First-principles data

crystal, space group, method, result
Zr4MgC3, R-3m, r²SCAN, theoretical density 5.50 g/cm^3; energy relative to competing phases 16 meV atom⁻¹; cohesion energy 6.71 eV/atom; D(E_F) 0.30 per eV per atom
CrLiS2, P-3m1, r²SCAN, electron density-of-states effective mass 3.24 m0; electron effective mass in the lightest direction 1.04 m0; largest principal value of the conduction-band effective mass tensor 3.85 m0; energy separation to the next conduction band at the CBM 0.09 eV; hole DOS mass 4.02 m0; hole effective mass in the lightest direction 1.09 m0
TiNi3-type ThPd3, P63/mmc, r²SCAN, total magnetic moment per atom 0.0 μ_B/atom
Pd3Ra2, Immm, r²SCAN+rVV10, E_form -0.5 eV/atom
BiAgP2Se6, R3, r²SCAN with spin-orbit coupling, r²SCAN spin-splitting energy ΔE at the VBM 92 meV; CB-edge spin splitting Δ_c from r2SCAN 383 meV; valley splitting Δ_v of the valence band edge at the r²SCAN level 92 meV
Bi2MgSr, P4/nmm, r²SCAN, total magnetic moment per atom 0.0 μ_B/atom
Pr2ScRhO6, P21/c, GGA-PBEsol, average volume per atom 12 Å3/atom
ZnLiNaBr4, I-4, G0W0@r²SCAN (with r²SCAN's spin-orbit coupling added), calculated G0W0+SOC direct band gap 6.29 eV; calculated energy of the minimum direct gap above E_g in G₀W₀ with SO coupling 0.00 eV
NbKS2, P6_3/mmc, r²SCAN, calculated energy band gap 1.0 eV
HfSiTe, P4/nmm, r²SCAN, total magnetic moment per atom 0.0 μ_B/atom
Ti2BiKO6, P1, "r²SCAN, of the electrons alone, at long wavelengths", optical refractive index 2.359; Δn 0.140
In2IrLa6, P-62m, r²SCAN, theoretical density 7.32 g/cm^3; cohesion energy 4.47 eV/atom